Computed values

polar Pca2₁ HfO2 containing Mg on 6.25% of cation sites together with compensating O-site vacancies on 3.12% of O sites (stress-free, one quasi-random Hf30Mg2O62 cell, uniform polarization reversal with oxygen crossing the cation planes, through Pbcm) was studied in LDA (remark: not checked against measurements), where its polarization switching barrier equals 164.7 meV per formula unit, its end-point energy difference of the switching path (final minus initial) at fixed dopant arrangement equals 18.9 meV per formula unit and its switched charge density along c divided by two (P_s) equals 69.1 μC/cm². The 19 O atoms (those within 4 Å of the defect) at an O vacancy holding one H (charge -1; as H on metal; the missing O was bonded to 3 Ga; nearest metals Ga at 1.1 Å, Ga at 1.6 Å, Ga at 2.5 Å, Ga at 3.1 Å and Ga at 3.4 Å) in amorphous Ga2O3 (a-Ga2O3) was studied in r2SCAN (remark: not checked against measurements; a learned potential made the glass; metals trap two of the electrons, and in HSE06 such forms are almost never as stable as charge +1; without the cell's charged background, about 0.2 eV higher per unit of positive charge), where its mean initial-state O 1s core-level shift (CLS) in binding energy vs. the same atoms without the defect equals -0.05 eV. BH2OC(CF3)(CHC(CF3)(O))(ads) on Ir(111) was studied in optB88-vdW//rev-vdW-DF2 (remark: the same calculation in rev-vdW-DF2 missed its lab check; a bond is so stretched that an adsorbate may be little more than its pieces; some starts fell apart, so it may be short-lived), where its adsorption energy (negative values indicate binding) equals -1.88 eV and its formation energy, gas references BH3, H2O, CH4, HF and H2 equals 6.09 eV. A surface Ru atom (bonded to 6 Al and 4 Ru, and to C and O of the adsorbate; 0.1 Å above the adsorbate-free surface's top heavy atom) beside intact adsorbed HCOOH on clean RuAl(110) (coverage 1.00 per nm²) was studied in r²SCAN ΔSCF on r²SCAN+rVV10 geometries (remark: its lab check passed, but had no case like this; its calibration, in a metal, may not carry over; at best metastable, as a reacted form is lower), where its Ru 3d5/2 core-electron binding energy (CEBE) from E_F on a scale anchored to one measured line equals 279.17 eV.